DFT results

HfTa<sub>2</sub>Ga in Cmcm / r²SCAN / second-order elastic constant C<sub>44</sub> 70.8 GPa / second-order elastic constant C<sub>55</sub> 109 GPa / second-order elastic constant C<sub>66</sub> 60.4 GPa
vanadium metal in Pm-3n / r²SCAN / ε′(633 nm) -2.7 / imaginary part of the relative permittivity at 633 nm 30